Simulation summary

- (110)-oriented L1₀-ordered AuAg surface, d_slab = 6.2 Å: DFT-PBEsol density of states within about 0.2 eV of the Fermi level 0.327 states/eV per atom
- ReCoSi2 in P21: DFT-PBE density of states within about 0.2 eV of the Fermi level 0.410 states/eV per atom
- TiAu2, (001) slab, thickness of about 13 Å, with substitution of the outermost Au by Hg: LDA (VWN) density of states within about 0.2 eV of the Fermi level 0.909 states/eV per atom, largest spin moment on one atom 0.307 μB
- (110)-oriented NbMo surface in Pm-3m, no. 221, d_slab = 9.1 Å: DFT-PBE density of states within about 0.2 eV of the Fermi level 0.891 states/eV per atom
- Ni2AuSn in Cmcm, (001) surface, 8.6 Å film: DFT-PBEsol density of states within about 0.2 eV of the Fermi level 0.693 states/eV per atom
- SnCuO2 in P4mm, no. 99, two-dimensional crystal, 1-layer: PBE+D3(BJ) (remark: doubtful) density of states within about 0.2 eV of the Fermi level 0.253 states/eV per atom
- W3Ge2Si4 in C2/m, (110) surface, 7.6 Å film: PBE+SOC density of states within about 0.2 eV of the Fermi level 0.474 states/eV per atom
- (110)-oriented TiNbRu2 surface in Fm-3m, no. 225, d_slab = 6.6 Å: optB88-vdW density of states within about 0.2 eV of the Fermi level 0.731 states/eV per atom
- (110)-oriented β-LiPb surface in Pm-3m, no. 221, d_slab = 7.4 Å: revPBE density of states within about 0.2 eV of the Fermi level 0.405 states/eV per atom
- (10-10)-oriented AuCuSn2 surface in P-3m1, no. 164, d_slab = 3.7 Å: DFT-PBEsol density of states within about 0.2 eV of the Fermi level 0.562 states/eV per atom
- MgBC in P-6m2, (11-20) surface, 5.7 Å film: DFT-PBEsol density of states within about 0.2 eV of the Fermi level 0.277 states/eV per atom
- ScSe, (110) slab, thickness t ≈ 12 Å: DFT-PBE density of states within about 0.2 eV of the Fermi level 0.584 states/eV per atom
- (110)-oriented GdYN2 surface in P4/mmm, no. 123, d_slab = 7.3 Å: DFT-PBEsol density of states within about 0.2 eV of the Fermi level 0.016 states/eV per atom, largest spin moment on one atom 6.786 μB
- (11-20)-oriented RuIrSi4 surface in R-3m, no. 166, d_slab = 6.0 Å: DFT-PBE density of states within about 0.2 eV of the Fermi level 0.457 states/eV per atom
- (001)-oriented CrB surface in Cmcm, no. 63, d_slab = 8.7 Å: DFT-PBEsol (remark: doubtful) density of states within about 0.2 eV of the Fermi level 0.933 states/eV per atom
- (110)-oriented CaF2-type NiSi2 surface, d_slab = 5.8 Å: DFT-PBEsol density of states within about 0.2 eV of the Fermi level 0.503 states/eV per atom